First-principles data

crystal  system  method  remark  mean length of the stretching bonds [Å]  Cartesian force constant between the bond's two atoms (along the bond) [eV/Å²]
H-terminated Si(100)-(2×1) (one H per dimer atom)  band of the antisymmetric C-H stretch of CH3 bonded to C (2 modes per cell) at the reacting site after the step Si-H* + Hf(NEtMe)4 → Si-NEtMe* + HfH(NEtMe)3, slab model with a cell area of 1.2 nm²  r²SCAN+rVV10  the product may have lower forms  1.093  29.9